Calculated properties

O₂PbSn in #129, ultrathin sheet, 3-layer
functional: rev-vdW-DF2
average nearest-neighbor distance ⟨dNN⟩: 2.278 Å
height difference Δz between the highest and lowest atoms: 12.52 Å
mean spacing of neighbouring layers: 5.065 Å

dhcp Al in P63/mmc, (0001) surface, 7.0 Å film
functional: GGA-PBEsol
average nearest-neighbor distance ⟨dNN⟩: 2.834 Å
film thickness (nucleus to nucleus): 4.643 Å
shortest nearest-neighbor distance: 2.834 Å